{"compound": "substitutional Ti on Ni sites at the (110) twin boundary of MnP-type NiSi", "system": "substituted for Ni where the boundary is most open, one solute atom per 0.68 nm² of grain boundary", "method": "DFT (r2SCAN)", "remark": "not checked against measurements", "solute binding energy relative to a substitutional site in bulk NiSi, negative if bound [eV]": -0.51}